DFT results

Calculations on C36 Laves phase NbCo2 (P = 20 GPa) with LDA yield a density of states N(E) averaged over approximately EF ± 0.4 eV of 1.381 states/eV per atom. Calculations on W2MoNbS8 (P-6m2) with LDA (remark: doubtful) yield a density of states N(E) averaged over approximately EF ± 0.4 eV of 0.186 states/eV per atom. Calculations on VMoCo2Si2 (Pmn21, #31) (biaxially strained by -1.5% in the (001) plane) with PBEsol yield a density of states N(E) averaged over approximately EF ± 0.4 eV of 0.724 states/eV per atom and an average in-plane stress (tensile positive) of -6.815 GPa. Calculations on ZrSnS3Te (P3m1, #156) (biaxially strained by -1% in the (0001) plane) with LDA yield a density of states N(E) averaged over approximately EF ± 0.4 eV of 0.258 states/eV per atom, a strain energy of 1.664 meV atom⁻¹ and an average in-plane stress (tensile positive) of -1.090 GPa. With AM05, we obtain for HfTa2Nb2C5 (P-1) (C2/m order) a density of states N(E) averaged over approximately EF ± 0.4 eV of 0.312 states/eV per atom. With SCAN, we obtain for Hf2Zr3TaN6 (P3m1, #156) (biaxially strained by -4.5% in the (0001) plane) a density of states N(E) averaged over approximately EF ± 0.4 eV of 0.310 states/eV per atom. Calculations on MnFe2Ni9 (Cmmm, #65) with LDA yield a density of states N(E) averaged over approximately EF ± 0.4 eV of 0.868 states/eV per atom, a spin polarization near EF of -30.24 % and a maximum local spin moment of 3.032 μ_B. Calculations on Nb2WMoS8 (Pmm2, #25) (biaxially strained by -1% in the (010) plane) with r2SCAN+D3(BJ) yield a density of states N(E) averaged over approximately EF ± 0.4 eV of 0.406 states/eV per atom, a strain energy of 3.195 meV atom⁻¹ and an average in-plane stress (tensile positive) of -2.795 GPa.